DFT results

Formula  Symmetry  Case  Functional  Result
CsPO3 (caesium metaphosphate)  P2_1/c  -  AMSET without the carriers' screening of phonons (r2SCAN's bands fitted to HSE06's, with spin-orbit coupling)  share of polar phonons in the pure crystal's scattering of electrons at 900 K 97 %; ratio of the best axis's peak power factor with electrons at 900 K by AMSET to the worst axis's at that doping 1.0; peak power factor with electrons at 900 K by AMSET along the best axis 1.5 μW/(cm K²); conductivity with 10¹⁹ electrons per cm³ at 900 K by AMSET 6 S/cm; mobility with 10¹⁹ electrons per cm³ at 900 K by AMSET 4 cm²/(V s)
zircon-type scandium orthovanadate  -  -  AMSET without the carriers' screening of phonons (r2SCAN's bands fitted to HSE06's, with spin-orbit coupling)  share of polar phonons in the pure crystal's scattering of electrons at 900 K 100 %; ratio of the best axis's peak power factor with electrons at 900 K by AMSET to the worst axis's at that doping 1.3; peak power factor with electrons at 900 K by AMSET along the best axis 3.4 μW/(cm K²); conductivity with 10¹⁹ electrons per cm³ at 900 K by AMSET 4 S/cm; mobility with 10¹⁹ electrons per cm³ at 900 K by AMSET 2 cm²/(V s)
Cu2Zn3Sb4O16  P1  -  AMSET without the carriers' screening of phonons (r2SCAN's bands fitted to HSE06's, with spin-orbit coupling)  share of polar phonons in the pure crystal's scattering of electrons at 900 K 89 %; ratio of the best axis's peak power factor with electrons at 900 K by AMSET to the worst axis's at that doping 3.1; peak power factor with electrons at 900 K by AMSET along the best axis 0.3 μW/(cm K²); conductivity with 10¹⁹ electrons per cm³ at 900 K by AMSET 0.00 S/cm; mobility with 10¹⁹ electrons per cm³ at 900 K by AMSET 0.0 cm²/(V s)
Cu2InBS4  I-4  -  AMSET without the carriers' screening of phonons (r2SCAN's bands fitted to HSE06's, with spin-orbit coupling)  share of polar phonons in the pure crystal's scattering of electrons at 900 K 90 %; ratio of the best axis's peak power factor with electrons at 900 K by AMSET to the worst axis's at that doping 1.3; peak power factor with electrons at 900 K by AMSET along the best axis 6.5 μW/(cm K²); conductivity with 10¹⁹ electrons per cm³ at 900 K by AMSET 67 S/cm; mobility with 10¹⁹ electrons per cm³ at 900 K by AMSET 42 cm²/(V s)
Cd4Se3S  Pmn21  -  AMSET without the carriers' screening of phonons (r2SCAN's bands fitted to HSE06's, with spin-orbit coupling)  share of polar phonons in the pure crystal's scattering of electrons at 900 K 95 %; ratio of the best axis's peak power factor with electrons at 900 K by AMSET to the worst axis's at that doping 1.1; peak power factor with electrons at 900 K by AMSET along the best axis 4.5 μW/(cm K²); conductivity with 10¹⁹ electrons per cm³ at 900 K by AMSET 104 S/cm; mobility with 10¹⁹ electrons per cm³ at 900 K by AMSET 65 cm²/(V s)
Ca2GeO4 (dicalcium germanate)  Pnma  -  AMSET without the carriers' screening of phonons (r2SCAN's bands fitted to HSE06's, with spin-orbit coupling)  share of polar phonons in the pure crystal's scattering of electrons at 900 K 100 %; ratio of the best axis's peak power factor with electrons at 900 K by AMSET to the worst axis's at that doping 1.2; peak power factor with electrons at 900 K by AMSET along the best axis 2.2 μW/(cm K²); conductivity with 10¹⁹ electrons per cm³ at 900 K by AMSET 9 S/cm; mobility with 10¹⁹ electrons per cm³ at 900 K by AMSET 6 cm²/(V s)
Al4Bi3As  P-43m  temperature: 900, bands: hse06, carriers: electrons, doping: 19  AMSET without the carriers' screening of phonons (r2SCAN's bands fitted to HSE06's, without spin-orbit coupling)  share of polar phonons in the pure crystal's scattering of electrons at 900 K 86 %; rate at which polar phonons scatter electrons in the pure crystal at 900 K 13.1 per ps; conductivity with 10¹⁹ electrons per cm³ at 900 K by AMSET 1004 S/cm; Seebeck coefficient with 10¹⁹ electrons per cm³ at 900 K by AMSET -124 μV/K
AgBi2Se3Cl  P21/m  -  AMSET without the carriers' screening of phonons (r2SCAN's bands fitted to HSE06's, with spin-orbit coupling)  share of polar phonons in the pure crystal's scattering of electrons at 900 K 95 %; ratio of the best axis's peak power factor with electrons at 900 K by AMSET to the worst axis's at that doping 6.4; peak power factor with electrons at 900 K by AMSET along the best axis 12.1 μW/(cm K²); conductivity with 10¹⁹ electrons per cm³ at 900 K by AMSET 12 S/cm; mobility with 10¹⁹ electrons per cm³ at 900 K by AMSET 7 cm²/(V s)
BaSe2S  P-421m  -  AMSET without the carriers' screening of phonons (r2SCAN's bands fitted to HSE06's, with spin-orbit coupling)  share of polar phonons in the pure crystal's scattering of electrons at 900 K 98 %; ratio of the best axis's peak power factor with electrons at 900 K by AMSET to the worst axis's at that doping 1.4; peak power factor with electrons at 900 K by AMSET along the best axis 5.1 μW/(cm K²); conductivity with 10¹⁹ electrons per cm³ at 900 K by AMSET 7 S/cm; mobility with 10¹⁹ electrons per cm³ at 900 K by AMSET 5 cm²/(V s)
Ga2GeS  I-42d  temperature: 900, bands: hse06, carriers: electrons, doping: 19  AMSET without the carriers' screening of phonons (r2SCAN's bands fitted to HSE06's, with spin-orbit coupling)  share of polar phonons in the pure crystal's scattering of electrons at 900 K 87 %; rate at which polar phonons scatter electrons in the pure crystal at 900 K 41.1 per ps; Seebeck coefficient with 10¹⁹ electrons per cm³ at 900 K by AMSET -220 μV/K
ordered Cd0.5Zn0.5Se0.5S0.5  R3m  -  AMSET without the carriers' screening of phonons (r2SCAN's bands fitted to HSE06's, with spin-orbit coupling)  share of polar phonons in the pure crystal's scattering of electrons at 900 K 97 %; ratio of the best axis's peak power factor with electrons at 900 K by AMSET to the worst axis's at that doping 1.0; peak power factor with electrons at 900 K by AMSET along the best axis 4.5 μW/(cm K²); conductivity with 10¹⁹ electrons per cm³ at 900 K by AMSET 82 S/cm; mobility with 10¹⁹ electrons per cm³ at 900 K by AMSET 51 cm²/(V s)
CaV2O6 (calcium metavanadate)  Pbcn  -  AMSET without the carriers' screening of phonons (r2SCAN's bands fitted to HSE06's, with spin-orbit coupling)  share of polar phonons in the pure crystal's scattering of electrons at 900 K 98 %; ratio of the best axis's peak power factor with electrons at 900 K by AMSET to the worst axis's at that doping 14.5; peak power factor with electrons at 900 K by AMSET along the best axis 3.5 μW/(cm K²); conductivity with 10¹⁹ electrons per cm³ at 900 K by AMSET 0.00 S/cm; mobility with 10¹⁹ electrons per cm³ at 900 K by AMSET 0.0 cm²/(V s)